According to PBEsol on HSE06 geometries, Fe on Ga's site in beta-Ga2O3 [C2/m] (charge -1, spin 2, on the Ga site with 6 O at a mean 2.00 Å, about Cs symmetry, nucleus: O with 3 Ga at 1.84 to 2.04 Å and 1 Fe at 2.10 Å, 2.1 Å from the atom with the most spin, mean of 3 alike) has a ¹⁷O A_iso of -8.62 MHz, a ¹⁷O anisotropic hfi parameter (A∥ − a)/2 of -2.30 MHz and an atomic spin population (Voronoi partitioning) of 0.056 electrons.

At the DD-PBE0 on HSE06 geometries level, Cu on Y's site in cubic Y2O3 [Ia-3] (charge -1, spin 1/2, on the Y site with 6 O at a mean 2.28 Å, about C1 symmetry, nucleus: O with 1 Cu at 2.13 Å and 3 Y at 2.24 to 2.34 Å, 2.13 Å from the atom with the most spin) shows a ¹⁷O A_iso of -33.8 MHz, a ¹⁷O anisotropic hfi parameter (A∥ − a)/2 of -12.9 MHz, a CQ(¹⁷O) of -2.49 MHz and an atomic spin population (Voronoi partitioning) of 0.074 electrons.

At the DD-PBE0 on HSE06 geometries level, W on Hf's site in HfO2 [Pca21] (charge -1, spin 3/2, about C1 symmetry, nucleus: O with 2 Hf at 2.01 to 2.11 Å and 1 W at 2.07 Å, 2.07 Å from the atom with the most spin) (remark: the electron may be partly the host's own) shows a ¹⁷O A_iso of -1.94 MHz, a ¹⁷O anisotropic hfi parameter (A∥ − a)/2 of 2.21 MHz and an atomic spin population (Voronoi partitioning) of 0.113 electrons.

At the DD-PBE0 on HSE06 geometries level, Si on Hf's site next to a vacancy of O in HfZrO4 [Pc] (polar orthorhombic phase, Hf and Zr in alternate (001) planes, charge -1, spin 1/2, on the O site with 2 Hf and 1 Zr at a mean 2.11 Å, about C1 symmetry, nucleus: O with 1 Si at 1.72 Å and 2 Zr at 2.09 to 2.22 Å, 1.72 Å from the atom with the most spin) shows a ¹⁷O A_iso of -6.25 MHz, a ¹⁷O anisotropic hfi parameter (A∥ − a)/2 of -4.12 MHz, a CQ(¹⁷O) of -3.43 MHz and an atomic spin population (Voronoi partitioning) of 0.043 electrons.

According to DD-PBE0 on HSE06 geometries, a Na–B defect pair (Na_{Mg}–B_{Mg}) in MgO (magnesia) (charge -1, spin 1/2, about Cs symmetry, nucleus: O with 5 Mg at 1.95 to 2.05 Å, 2.75 Å from the atom with the most spin, mean of 2 alike) has a ¹⁷O A_iso of -45.1 MHz, a ¹⁷O anisotropic hfi parameter (A∥ − a)/2 of -4.82 MHz, a CQ(¹⁷O) of 1.76 MHz and an atomic spin population (Voronoi partitioning) of 0.043 electrons.

According to r²SCAN on HSE06 geometries, Rh replacing Al (Rh_{Al}) in alpha-aluminium oxide [R-3c, no. 167] (charge -1, spin 1/2, about C1 symmetry, nucleus: O with 3 Al at 1.82 to 1.99 Å and 1 Rh at 2.07 Å, 2.07 Å from the atom with the most spin) (remark: in a test radical the isotropic part was over 25% off the all-electron value) has a ¹⁷O A_iso of -14.9 MHz and a ¹⁷O anisotropic hfi parameter (A∥ − a)/2 of -2.18 MHz.

According to PBEsol on HSE06 geometries, Tc replacing Zr (Tc_{Zr}) in monoclinic zirconium oxide [P21/c, no. 14] (charge +2, spin 1/2, about C1 symmetry, nucleus: O with 1 Tc at 1.97 Å and 3 Zr at 2.23 to 2.38 Å, 1.97 Å from the atom with the most spin) has a ¹⁷O A_iso of -0.15 MHz, a ¹⁷O anisotropic hfi parameter (A∥ − a)/2 of -5.97 MHz, a CQ(¹⁷O) of -4.21 MHz and an atomic spin population (Voronoi partitioning) of 0.031 electrons.

According to PBEsol on HSE06 geometries, a vacancy–F defect pair (V_{Ge}–F_{O}) in alpha-quartz germanium oxide [P3121, no. 152] (charge 0, spin 1/2, about C1 symmetry, nucleus: O with 1 O at 1.45 Å and 1 Ge at 1.81 Å, part of the defect, 2.86 Å from the atom with the most spin) has a ¹⁷O A_iso of -14.6 MHz, a ¹⁷O anisotropic hfi parameter (A∥ − a)/2 of -17.1 MHz, a CQ(¹⁷O) of -16.6 MHz and an atomic spin population (Voronoi partitioning) of 0.101 electrons.

At the PBEsol on HSE06 geometries level, Co replacing Si (Co_{Si}) in sinoite (disilicon dinitride oxide) (charge +1, spin 3, about C1 symmetry, nucleus: O with 1 Si at 1.63 Å and 1 Co at 1.74 Å, 1.74 Å from the atom with the most spin) (remark: not a gapped ground state in this method) shows a ¹⁷O A_iso of -12.6 MHz, a ¹⁷O anisotropic hfi parameter (A∥ − a)/2 of -2.97 MHz, a CQ(¹⁷O) of 1.85 MHz and an atomic spin population (Voronoi partitioning) of 0.395 electrons.

According to DD-PBE0 on HSE06 geometries, a N–F defect pair (N_{O}–F_{O}) in zircon (ZrSiO4) (charge -1, spin 1/2, about Cs symmetry, nucleus: O with 1 Si at 1.61 Å and 2 Zr at 2.15 to 2.18 Å, 2.15 Å from the atom with the most spin) (remark: this charge is never the stable one) has a ¹⁷O A_iso of 6.46 MHz, a ¹⁷O anisotropic hfi parameter (A∥ − a)/2 of -2.34 MHz and an atomic spin population (Voronoi partitioning) of 0.045 electrons.

According to r²SCAN on HSE06 geometries, C on Si's site next to Hf on Si's site in α-quartz SiO2 [P3221] (charge +1, spin 1/2, about C1 symmetry, nucleus: O with 1 C at 1.30 Å and 1 Si at 1.69 Å, 2.74 Å from the atom with the most spin) (remark: in a test radical the isotropic part was over 25% off the all-electron value) has a ¹⁷O A_iso of -10.9 MHz and a ¹⁷O anisotropic hfi parameter (A∥ − a)/2 of -2.58 MHz.

According to DD-PBE0 on HSE06 geometries, a Zn–Mg defect pair (Zn_{In}–Mg_{In}) in c-indium sesquioxide (charge -1, spin 1/2, on the In site with 6 O at a mean 2.18 Å and the In site with 6 O at a mean 2.19 Å, about C1 symmetry, nucleus: O with 4 In at 2.15 to 2.25 Å, 2.71 Å from the atom with the most spin) (remark: this charge is never the stable one) has a ¹⁷O A_iso of -7.83 MHz, a ¹⁷O anisotropic hfi parameter (A∥ − a)/2 of -9.62 MHz, a CQ(¹⁷O) of -1.07 MHz and an atomic spin population (Voronoi partitioning) of 0.051 electrons.

According to PBEsol on HSE06 geometries, La replacing Hf (La_{Hf}) in hafnon (hafnium orthosilicate) (charge +1, spin 1, about C1 symmetry, nucleus: O with 1 Si at 1.65 Å and 2 Hf at 2.16 to 2.29 Å, 2.26 Å from the atom with the most spin) (remark: the defect's images may have set the spin's place) has a ¹⁷O A_iso of -16.4 MHz, a ¹⁷O anisotropic hfi parameter (A∥ − a)/2 of -22.9 MHz, a CQ(¹⁷O) of 3.23 MHz and an atomic spin population (Voronoi partitioning) of 0.287 electrons.

At the PBEsol on HSE06 geometries level, a N–Ga defect pair (N_{O}–Ga_{Sn}) in tetragonal rutile stannic oxide (charge -1, spin 1/2, about C2v symmetry, nucleus: O with 3 Sn at 2.05 to 2.07 Å, 3.22 Å from the atom with the most spin, mean of 2 alike) shows a ¹⁷O A_iso of 2.36 MHz, a ¹⁷O anisotropic hfi parameter (A∥ − a)/2 of 0.28 MHz, a CQ(¹⁷O) of 6.25 MHz and an atomic spin population (Voronoi partitioning) of -0.004 electrons.

At the PBEsol on HSE06 geometries level, a W–Mg defect pair (W_{In}–Mg_{Zn}) in InGaZnO4 (indium gallium zinc oxide) [P2/m, no. 10] (Ga and Zn ordered in rows, charge +2, spin 1/2, on the In site with 6 O at a mean 2.19 Å, about C1 symmetry, nucleus: O with 1 W at 2.01 Å, 1 Zn at 2.06 Å and 2 In at 2.22 to 2.24 Å, 2.01 Å from the atom with the most spin, the higher in isotropic coupling's size of 2 such) (remark: sensitive to the k-mesh) shows a ¹⁷O A_iso of -10.5 MHz, a ¹⁷O anisotropic hfi parameter (A∥ − a)/2 of -4.01 MHz, a CQ(¹⁷O) of -0.57 MHz and an atomic spin population (Voronoi partitioning) of 0.040 electrons.

According to r²SCAN on HSE06 geometries, Mo on Ti's site in tetragonal SrTiO3 [I4/mcm] (charge -1, spin 3/2, about C4h symmetry, nucleus: O with 1 Ti at 1.88 Å, 1 Mo at 2.02 Å and 4 Sr at 2.78 to 2.80 Å, 2.02 Å from the atom with the most spin, mean of 6 alike) (remark: some of the distortion may be the host's own; in a test radical the isotropic part was over 25% off the all-electron value) has a ¹⁷O A_iso of 0.73 MHz and a ¹⁷O anisotropic hfi parameter (A∥ − a)/2 of 0.40 MHz.